First-principles data

According to r²SCAN+rVV10//rev-vdW-DF2, solid In(C8H7F3NO2)3 (C8H7F3NO2 has SMILES Cc1nc(C=C([O-])C(F)(F)F)oc1C) (molecular crystal, space group Pbca, 8 formula units per primitive cell, hypothetical packing copied from the Al analogue) (remark: the same calculation in rev-vdW-DF2 missed its lab check on differences between like compounds) has a static sublimation energy without vibrational contributions of 190.2 kJ/mol and an enthalpy of sublimation at 298 K, estimated as the static sublimation energy minus 2RT of 185.2 kJ/mol.
At the HISS level, Zn on Ga's site next to a vacancy of Ga in zinc-blende GaAs in F-43m (net spin 0 μB at charge -2 and 1 μB at charge -3) (remark: the same atoms are lower as another defect; the spin is unsure; a lower electronic state was found; the pair isn't bound at some charges; one vibration describes it poorly; such barriers missed their lab check, and real ones can be far lower) shows a classical barrier to electron trapping by the defect in charge state -2, from configuration-coordinate curves of 0.01 eV.
According to r²SCAN, a metal with a share of the trapped electrons at an O vacancy (charge 0) in amorphous ternary oxide containing indium and zinc in a mole ratio of 2 to 1 (remark: such values missed their lab check, which had only other elements; a learned potential made the glass; some sites may ionize in a larger cell; some sites aren't minima in HSE06; some sites include a lasting rearrangement of the glass) has a mean absolute nuclear quadrupole coupling constant C_Q of indium-115 across the 3 sites with 5 bonded oxygen neighbours of 128 MHz.
At the r²SCAN on HSE06 geometries level, a defect pair of substitutional S and substitutional Ga in Ge (at the measured lattice, charge 0, spin 1/2, about C3v symmetry, nucleus: Ge with 4 Ge at 2.45 to 2.46 Å, 2.45 Å from the atom with the most spin, mean of 6 alike) (remark: the cell is far too small for this state; sensitive to the k-mesh; the isotropic part lacks core polarization) shows a ⁷³Ge isotropic HF parameter a of -7.91 MHz and an anisotropic ⁷³Ge hyperfine coupling constant b (A∥ = a + 2b) of -0.45 MHz.
According to r²SCAN+rVV10, the reaction Hf* + 4 F* + 3 Hacnac(g) → Hf vacancy + HfF(acnac)3(g) + 3 HF(g) (acnac = 4-iminopent-2-en-2-olate) at a top Hf atom (originally bonded to 6 F) on (100) surface of HfF4 (simulation cell with a 1.52 nm² cross-section parallel to the surface) (remark: this method missed its lab check on which materials etch) has an overall reaction energy, normalized per atom removed of 3.91 eV.
At the r²SCAN+rVV10 level, the band of the Hf-O stretch of O bonded to Hf and Si (mixed with the Si-O stretch of O bonded to Hf and Si; one mode per cell) at the reacting site after the step Hf-O-H* + SiMe3(NMe2) → Hf-O-SiMe3* + HNMe2 (earlier: HfCl4 binds at O-H and loses Cl as HCl, then H2O replaces the grafted group's Cl with OH, releasing HCl (three times)) on α-cristobalite SiO2(101) slab bearing 4.9 single silanols (≡Si-OH) per square nanometer of surface (cell covering 1.6 square nanometres) (remark: the product may have lower forms) shows a mean bond distance of the stretching bonds of 1.925 Å, a bond-projected interatomic force constant in Cartesian coordinates of 21.5 eV/Å² and a proportion of the band due to the named motion of 39 %.
According to PBEsol on r²SCAN geometries, Ta diffusion by exchange with a vacancy in cubic AlOs in Pm-3m (starting from an Ta_Os–V_Os pair, whose minimum-energy arrangement puts Ta on the Al sublattice) (remark: not checked against measurements; an upper bound; activation energies built on it missed their lab check) has a 3D migration barrier of 3.63 eV and a highest saddle-point energy for solute jumps, relative to the most stable solute–vacancy pair of 2.32 eV.
At the HSE level, a vacancy of N next to interstitial H in beta-Si3N4 in P63/m (on the N site with 3 Si neighbours at a mean 1.74 Å, net spin 0 μB at charge 0 and 1 μB at charge -1, in a metastable form at charge 0) (remark: one charge is never the lowest (negative U)) shows an acceptor ionization energy (-1/0) of 3.88 eV and a (-1/0) thermodynamic transition level below the conduction band edge of 1.88 eV.
At the LC-ωPBE-D3(BJ)/SMD//B3LYP-D4 level, the aqueous oxidation of the Si-As bond of SiH2(OH)-AsH2 (a cluster model of arsenic-doped silicon) by H2O2 with HCl (3 extra explicit H2O, preassociated etchant at 1 mol/L, multistep oxidation) (remark: this method missed its lab check) shows a Gibbs free energy of association of the separated reactants into the reactant complex at 25 °C of 17.0 kJ/mol, a ΔG(INT1, adduct) at 25 °C relative to separated reactants of 39.1 kJ/mol, a relative Gibbs energy of TS2 (hydrogen transfer, 25 °C, separated reactants as zero) of 40.3 kJ/mol, a Gibbs free energy of the second intermediate (adduct) relative to the separated reactants at 25 °C of 41.7 kJ/mol, a TS3 Gibbs energy relative to the separated reactants at 25 °C (As-O formation, Si-As rupture, O-O rupture, H transfer) of 101.9 kJ/mol and a Gibbs energy ΔG of the post-reactive complex relative to the reactants at infinite separation (25 °C) of -374.8 kJ/mol.
At the r²SCAN level, wurtzite-phase CdS (P6_3mc) with an Ga concentration of 5.5×10²⁰ cm⁻³ (2.78% of the Cd sites) (non-SOC calculation, ordered array of charge-neutral dopants, undoped r2SCAN+rVV10 cell parameters) (remark: the same calculation in HSE06 missed its lab check) shows an optical bandgap increase with EF raised rigidly in the undoped host bands to give the same electron count of 1.090 eV, an optical effective mass of the undoped host in the rigid-band approximation at the same electron concentration of 0.375 mₑ and an unscreened intraband plasma energy ħω_p of the dopant-free host with the Fermi level rigidly shifted to the same electron density of 1.43 eV.
At the RPBE-D3(0) on r²SCAN+rVV10 geometries level, one Ar atom on free-standing monolayer h-BN with a 13-atom hole (the three rings about one B) whose 9 rim atoms each carry one H (remark: r2SCAN+rVV10 missed its lab check on the few such cases measured) shows a physisorption energy (negative if bound) of -0.135 eV.
According to HSE, one Si atom replacing C in the vicinity of the SiO2/4H-SiC(11-20) interface (in 4H-SiC, 3.8 Å from interface 1, site coordinated by 4 Si) (remark: one site in one model; one charge is only metastable; this method missed its lab check) has an E_opt(+2 → +1) above EV of 4H-SiC of 0.17 eV, a Franck-Condon shift in the final state of the +2 → +1 charge transition of 0.34 eV and a ΔQ between the relaxed geometries of charge states +2 and +1 of 1.1 amu^½ Å.
At the transition-state theory with Eckart tunneling on ωB97M-V//ωB97X-D3(BJ) level, the formation of AlF2 and GeH3F from AlF3 and GeH3 via gas-phase abstraction (remark: in ωB97M-V at 300 °C it's limited by the products' separation, so only an upper bound) shows a log10 of the per-collision reaction probability at 100 °C in the high-pressure limit of -16.2, a log10 of the per-collision reaction probability at 200 °C in the high-pressure limit of -12.7, a log10 of the per-collision reaction probability at 300 °C in the high-pressure limit of -10.5 and a log10 of the per-collision reaction probability at 400 °C in the high-pressure limit of -9.1.
At the PBEsol on r²SCAN geometries level, a Mg-on-Ti substitution in cubic TiRu in Pm-3m (remark: not checked against measurements; may not be converged with the cell's size) shows a heat of solution of magnesium (references: bulk Mg and bulk Ti) of 1.01 eV.
According to r²SCAN ΔSCF on r²SCAN+rVV10 geometries, a C atom (bonded to 3 C) of intact adsorbed Ru(EtCp)2 on distorted cubic TaN(100) without adsorbates (areal coverage of 0.65 per square nanometer) (remark: its lab check passed, but had no case like this; the thin slab distorts; the surface is metastable, as it has a lower form; a lower magnetic state wasn't used; partly dissociated, with a bond stretched by over 18%; the slab is probably too thin, so it may be 0.4 eV off; a bond of the surface opens) has a binding energy of the C 1s photoemission line (zero at the Fermi level, calibrated using one measured line) of 284.19 eV.
According to HISS, N on O's site next to a vacancy of Ga in beta-Ga2O3 in C2/m (on the Ga site with 4 O neighbours at a mean 1.84 Å and the O site with 3 Ga neighbours at a mean 1.87 Å, net spin 0 μB at charge -2 and 1 μB at charge -3) (remark: one charge is never the lowest (negative U); a lower electronic state was found; the pair isn't bound at some charges; such values missed their lab check) has an E_opt (vertical), electron photoionization to the conduction band from charge -3 of 4.44 eV.
At the BEEF-vdW on rev-vdW-DF2 geometries level, an ordered monolayer of the thiol C11H25NS (R-SH → RS* + H*, R = 11-aminoundecyl, H* on a surface anion) on clean rutile TiO2(110) slab (remark: not checked against measurements; sensitive to the slab's thickness; a small difference, which magnifies errors; at one density or more, not every molecule is bonded to the surface; at one density or more, protons moved, so the layer isn't quite the equation's product) shows an energy change per molecule added on taking the packing density from 3.49 to 5.23 per nm² (negative if energy is released) of -1.1 eV.
At the rev-vdW-DF2 level, SiHCl3 adsorbed on Si-terminated TaSi2(10-12) precovered with 7.9 Br per nm² (1.53 nm² cell) (remark: the surface itself rearranges; the layer has a lower arrangement that the search missed; may include a further rebuilding of the surface) shows a largest Cl-Si bond length inside the adsorbate of 2.05 Å and a silicon–hydrogen bond length in the adsorbate of 1.48 Å.
According to PBEsol on HSE06 geometries, a defect pair of a S-on-O substitution and a Cu-on-Zn substitution in ZnO (charge 0, spin 1/2, about Cs symmetry, nucleus: O with 4 Zn at 1.97 to 1.98 Å, 5.4 Å from the atom with the most spin) has a ¹⁷O A_iso of -6.31 MHz, an electron–nuclear dipolar coupling constant T for ¹⁷O (A∥ = A_iso + 2T) of -2.59 MHz and an atomic spin population (Voronoi partitioning) of 0.016 electrons.
According to ωB97M-V/SMD//B3LYP-D4 with no outer waters, aqueous [Sn(C3H4N2)2(H2O)2]²⁺ (distorted seesaw, singlet, ligand bound by 2 ring N, protonated at ring N ×2; ligand, in any protonation state: imidazole) has a Sn-N(ring) bond order (Wiberg) of 0.49 and a tin–water Wiberg bond order (WBO) of 0.24.
According to r²SCAN, Sb on Si's site next to Sb on Si's site in diamond cubic Si in Fd-3m (net spin 0 μB at charge +2 and 1 μB at charge +1) (remark: the pair isn't bound at some charges; depends on the cell's size; from an extrapolated curve; such barriers missed their lab check, and real ones can be far lower) has a classical h⁺ capture barrier (CCD curve crossing, q_initial = +1) of 2.03 eV.
According to PBEsol on r²SCAN+rVV10 geometries, a short-circuited Pt(111)/wurtzite AlN(0001)/Pt(111) capacitor (8 cation planes thick, fcc Pt strained to fit the film, abrupt single-domain model, with 1/3 N removed and 1/3 O added for each outermost cation at its top interface, polarized away from the top interface) (remark: not checked against measurements; an electrode reconstructed; an electrode reconstructed in the reference capacitor; includes any change in the interface's reconstruction) has an interface N replacement energy vs. the stoichiometric interface and N2 and O2 at 0 K (uncorrected) of -3.43 eV per N replaced.
According to HSE06 on r²SCAN geometries, an O atom (bonded to 1 In and 2 Ga at 1.82 to 2.14 Å) in amorphous ternary oxide containing indium and gallium in a mole ratio of 3 to 1 (defect-free quenched configuration #8) (remark: such values missed their lab check; a learned potential made the glass) has a ¹⁷O quadrupolar coupling constant C_Q of 6.00 MHz.
At the r²SCAN-D4//ωB97X-D3(BJ) level, the reaction of Ta(N(CH3)2)5 with BH3 in the gas phase to give TaH(N(CH3)2)4 and BH2N(CH3)2 (remark: not checked against measurements) shows an enthalpy change from reactants to products at 298 K of -103.4 kJ/mol.
At the HSE level, a B-on-Be substitution in α-BeO (net spin moment: 0 μB for charge +1, 1 μB for charge 0) (remark: one charge is never the lowest (negative U); such values missed their lab check) shows a relaxation energy in charge state +1, from the equilibrium geometry of charge state 0 of 3.83 eV.
According to ωB97M-V/SMD//B3LYP-D4, the reaction of the HF2⁻ anion with InCl2(H2O)–OIn(OH)2(H2O) (model compound for In2O3) that cleaves the In–O linkage in water (3 additional explicit water molecules, 1 M etchant, pathway in which the metal first binds the incoming group) (remark: this method missed its lab check; the change with temperature is unreliable; the metal has fewer neighbors than in many solids, so may react far more easily than its film; the metal may hold too few waters; ωB97M-V's barriers on metals are below measured ones; forms with a further bridge, which can be much lower, were left out) has a Δ‡G at 80 °C (greatest increase from the reactants or any preceding local minimum) of 43.6 kJ/mol and a log10(k_Eyring/s⁻¹) per bond at 80 °C with 1 mol/L etchant of 6.4.
At the PBE0-D3(BJ)//ωB97X-D3(BJ) level, the gas-phase dissociative ionization e⁻ + SiF(NMe2)2 → SiF(NMe2) + NMe2⁺ (rearranged) + 2 e⁻ (remark: not checked against measurements) shows a thermochemical threshold Eth(0 K) of 7.82 eV.
According to r²SCAN on HSE06 geometries, a defect pair of a Ge-on-Zr substitution and a Ge-on-Zr substitution in m-ZrO2 (charge -1, spin 1/2, about C1 symmetry, nucleus: O with 1 Ge at 1.87 Å and 2 Zr at 2.09 to 2.11 Å, 1.87 Å from the atom with the most spin) (remark: this charge is never the stable one; in a test radical the isotropic part was over 25% off the all-electron value) has a ¹⁷O A_iso of -20.8 MHz and an electron–nuclear dipolar coupling constant T for ¹⁷O (A∥ = A_iso + 2T) of -9.74 MHz.
According to r²SCAN, a Ga atom (bonded to 4 O; 3.82 Å from the defect) at interstitial H (charge -1; as a hydroxyl; nearest metals Ga at 2.5 Å, Ga at 2.5 Å, Ga at 2.6 Å, Ga at 3.0 Å and Ga at 3.1 Å) in amorphous ternary oxide containing gallium and zinc in a mole ratio of 2 to 1 (remark: such values missed their lab check; a learned potential made the glass; metals trap two of the electrons; includes a lasting rearrangement of the glass) has a ⁷¹Ga C_Q of 19.6 MHz and an asymmetry parameter η of the electric field gradient tensor of 0.66.
At the rev-vdW-DF2 level, the band of the skeletal bend at Mo bonded to five F and three Rh (mixed with the skeletal bend at Rh bonded to F and 9 Rh; skeletal bend at Rh bonded to F, Mo and 9 Rh; the lower in wavenumber of 2 such; one mode per cell) at the reacting site after the step MoF6 → MoF5* + F* on clean Rh(111) (cell covering 1.0 square nanometres) (remark: not checked against measurements; the product may have lower forms) shows an integrated IR absorption intensity per cell, polarised along the surface normal of 0.0 km/mol.
According to r²SCAN, an In atom (bonded to 6 O at 2.09 to 2.32 Å) in amorphous In-Ga oxide (In:Ga = 1:2) (defect-free, quenched sample 7) (remark: such values missed their lab check, which had only other elements; a learned potential made the glass) has a nuclear quadrupole interaction constant C_Q(¹¹⁵In) of 258 MHz and an asymmetry parameter η of the electric field gradient tensor of 0.47.
According to r²SCAN+rVV10, Cu on Sb's site in orthorhombic Sb2Se3 in Pnma (on the 4c site with 5 Se neighbours at a mean 2.84 Å) (remark: this charge state isn't settled) has a copper Bader net charge at a total defect charge of +2 of 0.47 e, a copper Bader net charge at a total defect charge of -1 of 0.53 e, a copper Bader net charge at a total defect charge of -2 of 0.37 e and a copper Bader net charge at a total defect charge of -4 of 0.36 e.